| Crystal | System | Theory | Remark | Result |
|---|---|---|---|---|
| reaction AlH3(N(CH3)3)* → AlH2(N(CH3)3)* + H* on Ru(0001) precovered with 1.3 hfac per nm² | 1.59 nm² cell, hfac: hexafluoroacetylacetonate | harmonic transition-state theory on r2SCAN+rVV10//rev-vdW-DF2 | the same calculation in rev-vdW-DF2 missed its lab check on clean surfaces' barriers; it may split as it lands; may be too fast, as any rise to the separated fragments isn't counted | log₁₀ of the forward rate constant kf (s⁻¹) at 200 °C 12.7; log₁₀ of the forward rate constant kf (s⁻¹) at 300 °C 12.9; log₁₀ of the forward rate constant kf (s⁻¹) at 400 °C 13.0 |
| Rh(acac)3* ⟶ Rh(acac)2* + acac* over Rh(111) at a precoverage of 3.8 CO nm⁻² | 1.57 nm² cell, acac: acetylacetonate | harmonic transition-state theory on r2SCAN+rVV10//rev-vdW-DF2 | the same calculation in rev-vdW-DF2 missed its lab check on clean surfaces' barriers; the energy of spin polarization is rev-vdW-DF2's; DFT didn't follow the whole path; the slab's lower magnetic state isn't used; may be too fast, as any rise to the separated fragments isn't counted | log₁₀ of the forward rate constant kf (s⁻¹) at 200 °C -0.6; log₁₀ of the forward rate constant kf (s⁻¹) at 300 °C 1.9; log₁₀ of the forward rate constant kf (s⁻¹) at 400 °C 3.6 |
| step in which adsorbed Ir(CH2CHCH2)2 and adsorbed O react to give adsorbed Ir(CH2CHCH2)(CH2CHCH) and adsorbed OH on Ir(111) | - | harmonic transition-state theory on optB88-vdW//rev-vdW-DF2 | the same calculation in rev-vdW-DF2 missed its lab check on barriers | log10 k_fwd (s⁻¹ per site, unit coverages) at 200 °C 1.6; log10 k_fwd (s⁻¹ per site, unit coverages) at 300 °C 3.5; log10 k_fwd (s⁻¹ per site, unit coverages) at 400 °C 4.9; log₁₀(k_−1/s⁻¹), reverse step, per site with θ = 1 for each reacting adsorbate, T = 300 °C 3.1 |